Calculated properties

| Compound | System | Method | Remark | Result |
|---|---|---|---|---|
| acid hydrolysis of the Si-O bond in the Si(CH2CH2CF3)(CH3)2-OSiH3 cluster model of a silylated oxide or low-k film by H3O⁺ in aqueous solution | plus 3 explicit H2O, etchant conc. 1 M, proceeding associatively | r2SCAN-D4/SMD//B3LYP-D4 | this method missed its lab check; the change with temperature is unreliable; probably too high, as the hydronium must stay beside the bond | log10(k_Eyring/s⁻¹) per bond at 80 °C with 1 mol/L etchant -4.1; log10(k_Eyring/s⁻¹) per bond at 160 °C with 1 mol/L etchant -2.7 |
| gaseous InMe(SiH3) | name: methyl(silyl)indium | G0W0@ωB97X-D3(BJ)//ωB97X-D3(BJ) | not checked against measurements | binding energy of occupied level 7 counted down from the HOMO, degenerate levels counted once 13.9 eV; binding energy of occupied level 8 counted down from the HOMO, degenerate levels counted once 17.5 eV; binding energy of occupied level 9 counted down from the HOMO, degenerate levels counted once 21.6 eV; binding energy of occupied level 10 counted down from the HOMO, degenerate levels counted once 24.1 eV; binding energy of occupied level 11 counted down from the HOMO, degenerate levels counted once 24.4 eV |
| an N vacancy near the interface of Si3N4 on GaN(1-100) | 2.5 Å into the amorphous Si3N4 from interface 2, at a site bonded to 3 Si | DFT-r2SCAN | one site in one model; shallow levels aren't counted | preferred charge state in the p-type limit (Fermi level at the GaN VBM) 3 e; most stable defect charge when the Fermi energy is at the bottom of the GaN conduction band 1 e |
| subsurface interstitial N under the Al-terminated NiAl(100) surface | 1.5 N atoms/nm², most stable site 2.15 to 4.3 Å deep | rev-vdW-DF2 | - | largest host-lattice atomic displacement u_max 0.44 angstrom; host strain energy E_strain 0.97 eV |